Crystal & Symmetry & System & Method & Lowest optical-branch frequency at the BZ center (negative for an imaginary mode) [cm^-1] \\
\hline
monoclinic ZrTi$_3$Si$_4$ & Cc & - & PET-MAD-S 1.6 (machine-learned potential) & 154.1 \\
In$_3$GaSe$_3$S & - & two-dimensional structure, -1.5% in-plane biaxial strain & DFT-PBEsol & 41.41 \\
trigonal WMoS$_3$Se & P3m1 & (0001)-plane biaxial strain: +3%, cell clamped out of plane & PBE+D3(BJ) & 25.36 \\
tetragonal In$_2$AlPSb$_2$ & I-4m2 & - & optB88-vdW & 51.64 \\
orthorhombic MnNiF$_4$ & Cmmm & - & MACE-MPA-0 (machine-learned potential) & 83.86 \\
wurtzite AlSb & P6$_3$mc & - & WC & 45.59 \\
rhombohedral YCoO$_3$ & R3c & - & SevenNet-0 (machine-learned potential) & -31.17 \\
monoclinic Zr$_2$N$_2$O & P2$_1$/m & -3% (001) biaxial strain & PET-MAD-S 1.6 (machine-learned potential) & -109.1 \\